Calculated properties

clean (100) face of TiN versus amorphous Si₃N₄ carrying 4.3 NH₂ and 4.3 NH groups per square nanometer, initial uptake of (2,4-dimethylpentadienyl)(ethylcyclopentadienyl)ruthenium after the inhibitor pyridine (100 Pa; a full layer wherever it stays), precursor pressure at the surface 10 Pa / transition-state theory on r²SCAN+rVV10 (no better than guessing on published processes) (remark: this method missed its lab check on sticking probabilities; first steps on ideal surfaces, not a film's selectivity; one patch of a glass that a learned potential made; the slab has a lower form; this approach missed its lab check on selectivity; uptake on Si3N4 may be too low; uptake on TiN(100) may be too low) / log10(rate on TiN(100) / rate on Si₃N₄) at 250 °C: -56.6 / log10(rate on TiN(100) / rate on Si₃N₄) at 350 °C: -48.5